The (As(Si) + O(i)) complex in 4H-CSi (4H polytype, charge 0, spin 1/2, on the quasi-cubic site of Si, about C1 symmetry, nucleus: Si with 4 C at 1.88 to 1.89 Å, 2.73 Å from the atom with the most spin) was studied in HSE06 hybrid DFT (remark: this charge is never the stable one; probably depends on the cell's size; rough, as it's sensitive to the k-mesh; the isotropic part lacks core polarization), where its isotropic HFCC of ²⁹Si equals -26.3 MHz and its silicon-29 dipolar hyperfine coupling constant (A∥ − A_iso)/2 equals -1.84 MHz.
Within rev-vdW-DF2, Si-precovered Ir(111) (7.8 Si per nm²) with adsorbed Si2H6 (1.03 nm² cell) (remark: this method missed its lab check on clean surfaces) is found to have an E_ads (negative if bound) of -0.34 eV.
Within r2SCAN+rVV10, a free-standing (011) film of 8 cation layers cut from monoclinic (P21/c) HfO2 (with 1 NH3 taken up on each face per 37 Å² cell) (remark: not checked against measurements) is found to have an effective coordination number (ECoN) of cation layer 1, counted from the surface (average of the two surfaces) of 5.8, an effective coordination number (ECoN) of cation layer 2, counted from the surface (average of the two surfaces) of 6.6, an effective coordination number (ECoN) of cation layer 3, counted from the surface (average of the two surfaces) of 6.8 and an effective coordination number (ECoN) of cation layer 4, counted from the surface (average of the two surfaces) of 6.7.
Within r2SCAN meta-GGA, an O atom (bonded to 3 In; 3.25 Å from the defect) at an O vacancy (charge 0; the missing O was bonded to 2 In, 1 Ga and 1 Zn; nearest metals Zn at 1.5 Å, In at 1.9 Å, Ga at 2.5 Å, In at 2.6 Å and Zn at 3.1 Å) in amorphous 2:1:2 indium-gallium-zinc oxide (remark: such values missed their lab check; a learned potential made the glass) is found to have an oxygen-17 quadrupolar coupling C_Q of 5.07 MHz and a quadrupolar asymmetry parameter η_Q of 0.18.
the rearrangement of Ti(NH)F3* into Ti(HF)NF2* on the N/Ti termination of TiN(100) was studied in rev-vdW-DF2 (remark: this method puts whole depositions too far uphill; a bond is so stretched that an adsorbate may be little more than its pieces), where its ΔE_rxn (species adsorbed separately) equals 2.27 eV.
The reaction O-H* + O-Si(SiCl3)Cl2* → (O)2Si(SiCl3)Cl* + HCl (later ligand exchange; following O-H* + Si2Cl6 → O-Si(SiCl3)Cl2* + HCl; the grafted Si is bonded to one O of the surface; SiCl3 = trichlorosilyl) on amorphous InGaZnO4 with 6.9 OH/nm² (1.16 nm² cell) was studied in transition-state theory on rev-vdW-DF2//r2SCAN+rVV10 (remark: r2SCAN+rVV10 missed its lab check on barriers; may be largely strain; one patch of a glass that a learned potential made), where its log10 k (k in s⁻¹) at 100 °C equals 7.5, its log10 k (k in s⁻¹) at 200 °C equals 8.5, its log10 k (k in s⁻¹) at 300 °C equals 9.2 and its log10 k (k in s⁻¹) at 400 °C equals 9.7.
Within r2SCAN on HSE06 geometries, the point defect Cu(Ga) in GaN (charge +1, spin 3/2, about C3v symmetry, nucleus: Cu with 4 N at 1.96 Å, part of the defect and with the most spin) is found to have a local spin population from Voronoi analysis of 0.842 electrons.
Within harmonic transition-state theory on rev-vdW-DF2, the reaction Ni(tmeda)Cl2* → NiCl2* + tmeda* on Ni-terminated δ-Ni2Si(100) (axes b < a < c) (tmeda: tetramethylethylenediamine) (remark: this method missed its lab check on barriers; the path may rise further; only an estimate, as no saddle converged) is found to have a 200 °C forward rate constant, log10(k/s⁻¹) of 11.0, a 300 °C forward rate constant, log10(k/s⁻¹) of 11.4, a 400 °C forward rate constant, log10(k/s⁻¹) of 11.7, a log10(k_rev/s⁻¹) at 300 °C, per site at unit coverages of -3.5 and a log10 of the reactive sticking probability at 300 °C of 0.0.
Within r2SCAN meta-GGA, an O atom (bonded to 1 In, 1 Ga and 1 Zn at 1.82 to 2.05 Å) in amorphous 1:3:2 indium-gallium-zinc oxide (defect-free, quenched sample 3) (remark: such values missed their lab check; a learned potential made the glass) is found to have an oxygen-17 quadrupolar coupling C_Q of 4.57 MHz and a quadrupolar asymmetry parameter η_Q of 0.73.
A Si atom (bonded to 3 O at 1.61 to 1.65 Å and 1 Si at 2.35 Å; 1.1 Å into the amorphous SiO2 from the interface) in a stack of SiO2 on Si(110) (model 2) was studied in PBEsol ΔSCF on HSE06 geometries (remark: atoms' shifts narrowly missed their lab check; one small model of the interface; the frozen core made Si's shifts 12% too large in test molecules; includes this model's interface dipole), where its Si 2p chemical shift from the average binding energy in the bulk-like region of the elemental Si equals 2.35 eV, its initial-state Si 2p core-level shift with respect to the average line position in the Si interior equals 1.16 eV and its final-state screening component of the Si 2p XPS shift from the mean line in the bulk-like region of the Si equals 1.19 eV.
Within PBE0-D3(BJ)//ωB97X-D3(BJ), an intermediate local minimum on the gas-phase silylation path from IrCl(CO)3 + Si2H6 to Ir(SiH3)(CO)3 + SiH3Cl (singlet, whose only reacting bonds are the old Ir-Cl and the new Ir-Si, off the path) (remark: not checked against measurements) is found to have a 298 K enthalpy referenced to the isolated reactants of -96.3 kJ mol⁻¹.
perovskite SrTiO3 with 3 Ba for Sr in 4 formula units (lowest arrangement found, (110) film clamped to the lattice of SrRuO3, space group Pmm2, pseudocubic axes a ≤ b) was studied in DFT-LDA (remark: not checked against measurements; for one orientation of the dopants; the cell is polar, so this may be a frozen ferroelectric's response; omits the quantum motion that keeps real SrTiO3 non-polar; includes local shifts around the defects), where its ionic polarization calculated from formal charges equals 14.1 μC/cm².
Within HSE06 on r2SCAN geometries, SiGe (F-43m) with Sb on 6.25% of the Si sites (1.5×10²¹ cm⁻³) (ordered alloy, periodic array of neutral dopants, at the undoped r2SCAN lattice, no spin-orbit coupling) (remark: this method missed its lab check; the sampled k-points may miss some valleys) is found to have an electron optical effective mass (undoped host, same electron concentration, jellium background) of 0.374 mₑ and an unscreened free-carrier plasma energy of the undoped crystal with as many electrons and a uniform neutralising background of 2.32 eV.
F_O in amorphous In-Ga-Zn-O (In:Ga:Zn = 1:3:6) (charge +1, as a fluoride ion, with F bonded to Ga at 1.95 Å, Zn at 2.06 Å, Zn at 2.13 Å) was studied in r2SCAN meta-GGA (remark: a learned potential made the glass), where its highest local vibrational mode frequency of the defect (harmonic, frozen host) equals 412 cm-1 and its Bader charge of that F equals -0.79 e.
An unsupported nanowire of diameter 1.65 nm with its axis along [110], made of MoSi2 (I4/mmm, No. 139) (72 atoms per repeat, as Mo24Si48) was studied in r2SCAN meta-GGA, where its N_broken/N_bulk for bonds no longer than 3.13 Å in the ideal cut equals 16 % and its undercoordinated atom fraction (as cut, before relaxation) equals 53 %.
Mo self-diffusion along the coincidence interface of Mo(110) with Ta-terminated WC-type TaN(0001) (matched at 15:14 surface cells, rotated by 0.4°, TaN strained by 1.4% and -0.7%) was studied in r2SCAN meta-GGA (remark: this method missed its lab check; an idealized interface; metastable, as the host can rebuild around the defect), where its activation energy in the easiest direction minus the bulk value equals -0.40 eV.